Calculated properties

## orthorhombic TiPtSi$_{2}$ (100) surface (space group Pmn2$_{1}$, orthorhombic), 7.1 Å film
WC results
remark: doubtful: it includes the strain energy of another functional's geometry
surface energy: 1.5 J/m2